First-principles data

r2SCANh gives AgAl3As2Te2 [P-4m2] a calculated smallest direct gap of 1.78 eV, a calculated band gap including spin-orbit coupling of 1.63 eV, a density of 4.66 g/cm3 and a ΔE vs. competing phases of 35 meV/atom.